Calculated properties

wurtzite GaN, Al_Ga-F_i pair, charge 0, spin 1/2, about Cs symmetry, nucleus: Ga with 4 N at 1.96 to 1.97 Å, 2.56 Å from the atom with the most spin by PBEsol on HSE06 geometries (remark: this charge is never the stable one) => ⁶⁹Ga quadrupole coupling constant 3.42 MHz, Voronoi spin population of the atom 0.003 electrons
β-Ga2O3 (C2/m, #12), Mg_Ga-S_O pair, charge 0, spin 1/2, on the O site with 3 Ga at a mean 1.91 Å and the Ga site with 6 O at a mean 2.00 Å, about C1 symmetry, nucleus: Ga with 3 O at 1.81 to 1.83 Å and 1 S at 2.21 Å, 2.21 Å from the atom with the most spin by r²SCAN on HSE06 geometries (remark: this charge is never the stable one) => ⁶⁹Ga quadrupole coupling constant 22.3 MHz, Voronoi spin population of the atom -0.001 electrons